Simulation summary

Q: What does r2SCAN+U give for Co4Fe5Ge3O16 in Cm?
A: The enthalpy of formation is -1.6 eV/atom.

Q: What does r²SCAN give for GdNi3IrB (gadolinium nickel iridium boride) in Cmm2?
A: The enthalpy of formation is -0.5 eV/atom.

Task: estimate the r2SCAN+rVV10 result for CaTaO2N in Pna21.
Answer: enthalpy of formation -2.7 eV/atom

Q: What does r²SCAN give for intermetallic NaCdBi in P-62m?
A: The enthalpy of formation is -0.3 eV/atom.

Q: What does r²SCAN give for SrMgTiO4 (strontium magnesium titanium oxide) in P2/c?
A: The enthalpy of formation is -3.2 eV/atom.

Q: What does r²SCAN give for LiInSnO4 in Imma?
A: The enthalpy of formation is -1.9 eV/atom.

Task: estimate the r²SCAN result for Sc3Ni6SiB2 in R-3m.
Answer: enthalpy of formation -0.7 eV/atom

Q: What does optB86b-vdW give for PtTeSe in P-3m1?
A: The enthalpy of formation is -0.3 eV/atom.